{"compound": "fluorite-type SrCl₂", "space_group": "Fm-3m", "method": "GGA-PBEsol", "E_f [eV atom⁻¹]": -2.58, "observed": "formation enthalpy -828.4 kJ/mol, or -2.862 eV/atom (298 K)"}
{"compound": "Be₃Zn₃S₄Se₂", "space_group": "Cm", "method": "SevenNet-0 (machine-learned potential)", "Hill-averaged shear modulus GH [GPa]": 34.86, "polycrystalline Young's modulus (Hill) [GPa]": 90.01}
{"compound": "MgLiP", "space_group": "P-62m", "system": "(10-10) surface, 11.3 Å film", "method": "GGA-PBE", "surface energy [J m-2]": 0.86}
{"compound": "alpha-Bi₂Pd", "system": "(001)-oriented surface, 16.8 Å thick film", "method": "SevenNet-l3i5 (machine-learned potential)", "surface energy [J m-2]": 0.27}
{"compound": "NbTiN2", "space_group": "P3m1", "system": "(11-20) surface, 6.4 Å film", "method": "GGA-PBE", "electron work function [eV]": 3.42}
{"compound": "Au₂S₃", "space_group": "Fdd2", "system": "(010)-oriented surface, 7.2 Å thick film", "method": "PBE+D3", "remark": "doubtful: it includes the strain energy of another functional's geometry", "surface energy [J m-2]": 0.73}
{"compound": "Pb₂ZrTiO₆", "space_group": "Pmm2", "system": "neutral vacancy on the O sublattice (V_O) (next to 2 Zr), vs. pure elements, 30 atoms/cell", "method": "r²SCAN", "remark": "doubtful: it includes the strain energy of another functional's geometry", "formation enthalpy [eV]": 5.65}
{"compound": "In₃Ga₂Sb₂As₃", "space_group": "Cm", "system": "neutral In on the Ga site (In_Ga) (next to 1 As and 3 Sb), simulation box of 30 atoms", "method": "GGA-PBE", "average outward displacement of the defect's nearest neighbors [angstrom]": 0.134, "displacement d_max of the most displaced host atom [angstrom]": 0.142}
{"compound": "CuPt-ordered InAlP2", "space_group": "R3m", "system": "(11-20) surface, 8.0 Å film", "method": "AM05", "electron affinity χ [eV]": 3.92}
{"compound": "CuSbS₂", "space_group": "Pnma", "system": "(100)-oriented surface, 6.0 Å thick film", "method": "GGA-PBEsol", "E_vac − E_VBM [eV]": 5.02, "observed": "CuSbS2 (Pnma): ionisation energy 4.98 eV (surface cleaned in vacuo, no thermal treatment, Sb- and S-rich surface, XPS)"}
{"compound": "W3Mo4", "space_group": "C2/m", "method": "PET-MAD-S 1.6 (machine-learned potential)", "volume per atom [Å³ per atom]": 15.9}
{"compound": "Al₃P₂As", "space_group": "I-4m2", "system": "(100)-oriented surface, 5.9 Å thick film", "method": "GGA-PBEsol", "electron affinity χ [eV]": 5.18}
{"compound": "Ge7Si5", "space_group": "Cm", "system": "neutral Si vacancy (site 4 of 5), 36-atom cell", "method": "AM05", "remark": "doubtful", "cell spin magnetic moment [μ_B]": 0.147, "maximum local spin moment [μ_B]": 0.023}
{"compound": "GaAl4As5", "space_group": "Imm2", "method": "PBE+D3", "effective mass of electrons [mₑ]": 0.10}
{"compound": "RuSi", "space_group": "P2₁2₁2₁", "system": "substitutional Ga impurity at the Si site (Ga_Si), doped at 1 in 16, biaxially strained by +1.5% in the (001) plane", "method": "GGA-PBEsol", "a-axis lattice constant [angstrom]": 4.627, "lattice constant b [angstrom]": 4.760, "cell parameter along the c axis [angstrom]": 4.760, "mean dopant–neighbour distance over the 13 closest atoms [angstrom]": 2.731, "atomic volume change ΔΩ/Ω0 [%]": 0.198}
{"compound": "W₂S₃Te", "space_group": "P3m1", "system": "neutral Cu in an interstitial position (Cuᵢ), vs. pure elements, 24 atoms/cell", "method": "LDA", "remark": "doubtful: it includes the strain energy of another functional's geometry", "formation enthalpy [eV]": 1.82}